DFT results

We ran r²SCAN+D3(BJ) on orthorhombic Cs₂NaLiTeSe (I2₁2₁2₁, #24) (remark: doubtful: it includes the strain energy of another functional's geometry) and found that its alloy formation enthalpy from the P4̄m2 parent compounds Cs₂NaLiTe₂ and Cs₂NaLiSe₂ is 12.18 meV per atom.